Q: What does a mean-field microkinetic model on RPBE//rev-vdW-DF2 (worse than guessing on published processes) give for ABC-type thermal ALD of Mo on Mo(110) (A = Mo(C$_{6}$H$_{6}$)(CO)$_{3}$, B = CH$_{3}$CH$_{2}$I, C = H$_{2}$) (doses: 10 Pa for 2 s then 100 Pa for 10 s then 100 Pa for 10 s, with 5 s purges) (remark: this model missed its lab check; the model has no sink for the precursor's carbon, so any that stays limits growth; self-limited growth, with solid Mo2C favoured; growth that counts as self-limited may still rise with the dose)?
A: The net Mo gain per ALD cycle at a substrate temperature of 200 °C is 20 atoms/nm².